InAuPd (I4mm), -0.75% uniaxial strain along [001]
functional: GGA-PBEsol
cell volume per atom: 17.2 A^3/atom

SnGe4Se3Te2 (I4mm), +1% biaxial strain in the (110) plane
functional: MACE-MPA-0 (machine-learned potential)
cell volume per atom: 26.6 A^3/atom

Pd2Ag6Ru (Immm)
functional: GAM
remark: doubtful: it includes the strain energy of another functional's geometry
enthalpy of formation: 0.20 eV atom⁻¹

SnNb2Pb3O9 (P-3m1)
functional: GGA-PBEsol
calculated bandgap energy: 0.00 eV

HfZr3Sr4O12 (P4/mmm), at 2 GPa
functional: r2SCAN meta-GGA
lattice parameter a: 4.123 angstrom
lattice constant c: 16.50 angstrom
D_calc: 5.889 g/cm3
avg. NN distance rNN: 2.228 angstrom
average nearest-neighbor distance at the 6-coordinate Hf site: 2.054 angstrom

SnGa4Sb2Te (Fmm2), +2.4% biaxial strain in the (001) plane
functional: MACE-MPA-0 (machine-learned potential)
cell volume per atom: 30.7 A^3/atom

Al2Ag3Sr (P6/mmm), -1.5% uniaxial strain along [0001]
functional: HSE06 hybrid DFT
remark: doubtful
strain energy: 1.796 meV/atom

ScTa2Mg2 (I4/mmm)
functional: GGA-PBEsol
remark: without LO-TO splitting
top zone-centre optical mode: 245 cm-1